{"formula": "nitrided SiO2 on Si(001)", "case": "Si atom (bonded to 1 F at 1.66 Å, 1 N at 1.73 Å and 2 Si at 2.33 to 2.37 Å; bonded to the added F; 1.3 Å into the Si from the interface) at a regular Si-Si bond with added 2 F (charge 0; 1.3 Å into the Si from the interface) in a stack", "xc": "HSE06 ΔSCF", "remark": "atoms' shifts narrowly missed their lab check; one small model of the interface; the frozen core made Si's shifts 12% too large in test molecules", "silicon 2p core-electron binding energy relative to its average inside the Si with the defect absent [eV]": 1.89}
{"formula": "diamond cubic Si", "sg": "Fd-3m", "case": "Bi on Si's site next to Sb on Si's site, charge 0, atom: Si with 3 Si at 2.33 to 2.35 Å and 1 Sb at 2.52 Å, 2.5 Å from the defect", "xc": "HSE06 ΔSCF on r²SCAN geometries", "remark": "such values missed their lab check; one k-point can split like atoms by about 0.3 eV; the frozen core may make Si's shifts 10 to 20% too large", "ΔBE(Si 2p) vs. defect-free bulk [eV]": 0.06}
{"formula": "nitrogen-containing SiO2 on the ±(0001) surfaces of 4H-SiC", "case": "Si atom (bonded to 4 O at 1.61 to 1.64 Å; 6.1 Å into the amorphous SiO2 from the interface at the Si face (0001) of 4H-SiC) in a stack", "xc": "PBEsol ΔSCF on HSE06 geometries", "remark": "atoms' shifts narrowly missed their lab check; one small model of the interface; the frozen core made Si's shifts 12% too large in test molecules; includes this model's interface dipole", "silicon 2p binding energy minus its average over the interior of the 4H-SiC [eV]": 2.63, "Si 2p core-level shift in the initial-state approximation with respect to the average line inside the 4H-SiC [eV]": 1.06, "final-state part of the Si 2p CLS (vs. 4H-SiC interior mean) [eV]": 1.57}